First-principles data

[LAK on r²SCAN geometries] a-InGaZnO (In:Ga:Zn = 2:1:2), O atom (neighbours In at 2.09 Å (which has 5 O), In at 2.12 Å (4 O), In at 2.23 Å (6 O), In at 2.47 Å (7 O); 2.52 Å from the defect) at an O vacancy (charge 0; the missing O was bonded to 3 In; nearest metals In at 1.8 Å, In at 1.9 Å, In at 2.5 Å, In at 3.2 Å and Zn at 3.5 Å) (remark: such values missed their lab check; a learned potential made the glass): nuclear quadrupole coupling constant C_Q of ¹⁷O = 2.25 MHz, η (EFG) = 0.04
[HSE06 on r²SCAN geometries] a-InGaZnO (In:Ga:Zn = 2:1:1), O atom (bonded to 2 In and 1 Ga; 2.84 Å from the defect) at an O vacancy holding one H (charge -1; as H on metal; the missing O was bonded to 2 In and 1 Ga; nearest metals Ga at 1.5 Å, In at 1.7 Å, In at 2.3 Å, Ga at 3.8 Å and In at 3.9 Å) (remark: such values missed their lab check; a learned potential made the glass; metals trap two of the electrons, and in HSE06 such forms are almost never as stable as charge +1): nuclear quadrupole coupling constant C_Q of ¹⁷O = 5.84 MHz
[LAK on r²SCAN geometries] amorphous In-Ga-Zn oxide (In:Ga:Zn = 3:1:2), O atom (bonded to 1 In, 1 Ga and 2 Zn; 2.66 Å from the defect) at interstitial H (charge +1; as a hydroxyl; nearest metals In at 2.6 Å, In at 2.6 Å, In at 2.7 Å, Ga at 2.8 Å and Ga at 2.9 Å) (remark: such values missed their lab check; a learned potential made the glass): nuclear quadrupole coupling constant C_Q of ¹⁷O = 2.22 MHz
[LAK on r²SCAN geometries] InGaZnO4 in the amorphous state, O atom (bonded to 1 In, 1 Ga and 2 Zn; 3.19 Å from the defect) at interstitial H (charge -1; as a hydroxyl; nearest metals Ga at 2.4 Å, Ga at 2.5 Å, Zn at 2.8 Å, Ga at 2.9 Å and Ga at 3.1 Å) (remark: such values missed their lab check; a learned potential made the glass; metals trap two of the electrons, and in HSE06 such forms are almost never as stable as charge +1): nuclear quadrupole coupling constant C_Q of ¹⁷O = 2.70 MHz
[HSE06 on r²SCAN geometries] a-InGaZnO (In:Ga:Zn = 3:2:1), O atom (neighbours Ga at 1.82 Å (which has 4 O), In at 2.04 Å (4 O), In at 2.18 Å (5 O); 2.54 Å from the defect) at an O vacancy holding one H (charge +1; as H on metal; the missing O was bonded to 3 In and 1 Ga; nearest metals In at 1.9 Å, In at 2.2 Å, In at 2.6 Å, Ga at 2.7 Å and In at 3.8 Å) (remark: such values missed their lab check; a learned potential made the glass): nuclear quadrupole coupling constant C_Q of ¹⁷O = 6.04 MHz, η (EFG) = 0.46
[r2SCAN] amorphous In-Ga-Zn oxide (In:Ga:Zn = 1:4:1), O atom (bonded to 2 Ga and 1 Zn; 2.51 Å from the defect) at interstitial H (charge -1; as a hydroxyl; nearest metals Ga at 2.4 Å, In at 2.4 Å, Ga at 2.6 Å, Ga at 2.7 Å and Ga at 3.3 Å) (remark: such values missed their lab check; a learned potential made the glass; metals trap two of the electrons, and in HSE06 such forms are almost never as stable as charge +1; includes a lasting rearrangement of the glass): nuclear quadrupole coupling constant C_Q of ¹⁷O = 5.04 MHz, η (EFG) = 0.80
[LAK on r²SCAN geometries] amorphous Ga-Zn oxide (Ga:Zn = 1:2), O atom (bonded to 4 Zn; 3.73 Å from the defect) at interstitial H (charge +1; as a hydroxyl; nearest metals Ga at 2.4 Å, Zn at 2.5 Å, Zn at 2.5 Å, Zn at 2.6 Å and Zn at 2.8 Å) (remark: such values missed their lab check; a learned potential made the glass; includes a lasting rearrangement of the glass; the sign means little, as η is near 1): nuclear quadrupole coupling constant C_Q of ¹⁷O = -2.68 MHz
[HSE06 on r²SCAN geometries] amorphous In-Ga-Zn oxide (In:Ga:Zn = 1:3:2), O atom (bonded to 3 Ga; 2.09 Å from the defect) at an O vacancy holding one H (charge -1; as H on metal; the missing O was bonded to 1 Ga and 3 Zn; nearest metals Ga at 1.6 Å, Zn at 1.6 Å, Ga at 2.0 Å, Ga at 3.2 Å and Ga at 3.3 Å) (remark: such values missed their lab check; a learned potential made the glass; it may ionize in a larger cell; metals trap two of the electrons, and in HSE06 such forms are almost never as stable as charge +1): nuclear quadrupole coupling constant C_Q of ¹⁷O = 5.24 MHz
[HSE06 on r²SCAN geometries] indium zinc oxide (amorphous, 1 In per 3 Zn), O atom (of a hydroxyl; neighbours Zn at 2.05 Å (which has 4 O), Zn at 2.09 Å (4 O), Zn at 2.13 Å (5 O); H at 0.968 Å; 0.97 Å from the defect) at interstitial H (charge +1; as a hydroxyl; nearest metals Zn at 2.3 Å, Zn at 2.4 Å, Zn at 2.5 Å, Zn at 2.6 Å and Zn at 2.7 Å) (remark: such values missed their lab check; a learned potential made the glass): nuclear quadrupole coupling constant C_Q of ¹⁷O = -6.20 MHz, η (EFG) = 0.33
[LAK on r²SCAN geometries] gallium zinc oxide (amorphous, 5 Ga per 1 Zn), O atom (bonded to 2 Ga and 1 Zn; 3.86 Å from the defect) at interstitial H (charge +1; as a hydroxyl; nearest metals Ga at 2.4 Å, Ga at 2.6 Å, Ga at 2.6 Å, Ga at 2.8 Å and Ga at 3.4 Å) (remark: such values missed their lab check; a learned potential made the glass; includes a lasting rearrangement of the glass): nuclear quadrupole coupling constant C_Q of ¹⁷O = 3.35 MHz
[r2SCAN] a-InGaZnO (In:Ga:Zn = 5:1:3), O atom (bonded to 1 In and 3 Zn at 1.96 to 2.20 Å), melt-quench model no. 4, without defects (remark: such values missed their lab check; a learned potential made the glass; the sign means little, as η is near 1): nuclear quadrupole coupling constant C_Q of ¹⁷O = -2.16 MHz, η (EFG) = 1
[HSE06 on r²SCAN geometries] a-InGaZnO (In:Ga:Zn = 10:1:1), O atom (bonded to 4 In; 3.99 Å from the defect) at interstitial H (charge -1; as H on metal; nearest metals In at 1.9 Å, In at 2.3 Å, In at 2.9 Å, Ga at 3.1 Å and Ga at 3.4 Å) (remark: such values missed their lab check; a learned potential made the glass; usually not the lowest form at this charge): nuclear quadrupole coupling constant C_Q of ¹⁷O = 1.22 MHz